{"compound": "C21H14O2Se", "space_group": "P1", "method": "r2SCAN+rVV10", "hull distance [meV per atom]": 212, "atomization energy per atom [eV atom⁻¹]": 5.38, "calculated density [g/cm3]": 1.61}
{"compound": "cubic ordered Hg₀.₂₅Cd₀.₇₅S", "space_group": "P4̄3m", "method": "r2SCAN+rVV10 shifted to the HSE06 gap", "optical absorption coefficient for vertical transitions at a wavelength of 589 nm [per μm]": 5.5, "η_max of an ideal 0.5 μm thick solar cell (direct transitions only) [%]": 28.6}
{"compound": "rhombohedral InMg₂O₆Pa", "space_group": "R3", "method": "DFT-r2SCAN", "hull distance [meV per atom]": 58, "atomization energy per atom [eV atom⁻¹]": 5.87, "calculated density [g/cm3]": 6.68, "formation energy E_f calculated with spin–orbit coupling (SOC) [eV atom⁻¹]": -2.958}
{"compound": "tetragonal CrO₁₀Si₄Zn", "space_group": "P4/ncc", "method": "DFT-HSE06", "theoretical band gap [eV]": 4.43}
{"compound": "orthorhombic Bi₂Cs₃Ga", "space_group": "Ibam", "method": "r2SCAN+rVV10", "volume per atom [Å3/atom]": 46.1}
{"compound": "Nd2Cu2O5", "space_group": "Pbam", "method": "r2SCAN shifted to the HSE06 gap", "remark": "4f levels left out", "photon energy at which the direct absorption coefficient reaches 1 μm⁻¹ [eV]": 3.35, "theoretical absorption edge offset above Eg [eV]": 0.14, "photon energy at which the direct absorption coefficient reaches 10 μm⁻¹ [eV]": 3.49, "optical absorption coefficient for vertical transitions at a wavelength of 589 nm [per μm]": 0.00, "η_max of an ideal 0.5 μm thick solar cell (direct transitions only) [%]": 1.9}
{"compound": "monoclinic Cl₅Ga₂Sc", "space_group": "C2/c", "method": "r2SCAN+rVV10", "hull distance [meV per atom]": 89, "atomization energy per atom [eV atom⁻¹]": 3.74, "calculated density [g/cm3]": 3.03}
{"compound": "cubic CuGaMnPt", "space_group": "F4̄3m", "method": "DFT-r2SCAN", "real part of the dielectric function at 633 nm": -2.0, "imaginary dielectric function ε2(633 nm)": 11}
{"compound": "triclinic C₉H₁₀Br₂N₂O₃", "space_group": "P1̄", "method": "r2SCAN+rVV10 shifted to the HSE06 gap", "static refractive index n(0)": 1.74, "ε∞": 3.02, "refractive index n (λ = 589 nm)": 1.78, "Δn(λ → ∞)": 0.294, "birefringence (λ = 589 nm)": 0.347, "Abbe coefficient": 23}
{"compound": "orthorhombic Ag₇Au₂In₂Sn", "space_group": "Imm2", "method": "DFT-r2SCAN", "⟨V_Bader⟩(Ag) [Å³]": 18.0, "⟨V_Bader⟩(Au) [Å³]": 21.9, "⟨V_Bader⟩(In) [Å³]": 17.8, "⟨V_Bader⟩(Sn) [Å³]": 20.3}
{"compound": "Ni5Sn7", "space_group": "I4mm", "method": "DFT-r2SCAN", "real part of the dielectric function at 633 nm": -0.77, "imaginary dielectric function ε2(633 nm)": 21}
{"compound": "Sr2Ga3Ge", "space_group": "Fmmm", "method": "DFT-r2SCAN", "electric field gradient Vzz at Ge [×10²¹ V/m²]": -2.73, "asymmetry parameter of the electric field gradient at Ge": 0.22, "magnitude of the Ge quadrupole coupling constant [MHz]": 12.9, "highest ν_NQR(Ge) [MHz]": 2.15}
{"compound": "monoclinic Ca₅MgNi₄", "space_group": "C2/m", "method": "DFT-r2SCAN", "formation enthalpy [eV atom⁻¹]": -0.04}
{"compound": "YZr4Zn5", "space_group": "P4/mmm", "method": "DFT-r2SCAN", "theoretical band gap [eV]": 0.00}
{"compound": "trigonal MgNb₂O₉Ra₃", "space_group": "P3̄m1", "method": "DFT-r2SCAN", "hull distance [meV per atom]": 0.0, "atomization energy per atom [eV atom⁻¹]": 6.09, "calculated density [g/cm3]": 7.98, "formation energy E_f calculated with spin–orbit coupling (SOC) [eV atom⁻¹]": -3.116}
{"compound": "Al2TeS4", "space_group": "I4/m", "method": "DFT-r2SCAN", "avg. Bader charge (Al) [e]": 2.34, "avg. Bader charge (Te) [e]": 0.70, "avg. Bader charge (S) [e]": -1.34}